Simulation summary

| Formula | Symmetry | Theory | Formation energy [eV/atom] |
|---|---|---|---|
| tantalum niobium carbide (TaNbC₂) | P-6m2, hexagonal | PET-OMAD-S (machine-learned potential) | -0.44 |